DFT results

formula	symmetry	functional	result
orthorhombic Hf4ScAuBa6O18	Immm, No. 71	r2SCAN	mass density 7.99 g/cc; decomposition energy ΔEd (compound minus competing phases) 9 meV/atom; cohesive energy Ec 6.41 eV per atom
Cu2MnAl-type GaFeTi2	-	r2SCAN	ΔEf -0.35 eV per atom